Calculated properties

LDA predicts that an ultrathin sheet of Ti2Te2P [R-3m] (3 layers) has a cleaving energy of 0.32 J/m^2.

PBE predicts that the (11-20) facet of Zn2CdTe3 [P3m1] (6.7 Å film) has a CBM depth below vacuum of 3.65 eV.

PBEsol gives the (11-20) surface of B2NP [R3m] (5.8 Å film) a surface energy σ of 0.20 J/m^2.

r2SCAN predicts that AlCu2Ni [R-3m] has a DOS within ~0.2 eV of EF of 0.576 states/eV per atom and an average Fermi velocity of 4.554 10⁵ m/s.